According to r²SCAN, Cu6Ba3SiGe2 (C2/m) (+0.75% isotropic strain within the (001) plane) (remark: doubtful) has an energy relative to the unstrained cell of 1.460 meV/atom.
According to r²SCAN+rVV10, Mn2GeBr6 (P-31m) (ordered, space group P-31m, 33% unlike pairs) has a magnetic moment of 1.11 μB per atom.